## monoclinic MgAu2F8 in C2/m, F-site O (OF) (site 1 of 3), substitution level 1/24
rVV10 results
energy of substitution: 2.69 eV

## trigonal VHfNbC3 in P3m1
MACE-MPA-0 (machine-learned potential) results
C44: 203.6 GPa
polycrystalline Poisson's ratio ν (Hill average): 0.247
longitudinal acoustic velocity (polycrystalline average): 7.609 km s⁻¹
speed of sound (shear waves, polycrystal): 4.410 km s⁻¹
elastic Debye temperature θD: 655.8 K